Formula & Space group & Theory & Energy of mixing from BaInAlTe4 and SrInAlTe4 in the P4/nbm structure [meV/atom] \\
\hline
tetragonal BaSrIn2Al2Te8 & P422 & HSE06 & 0.909 \\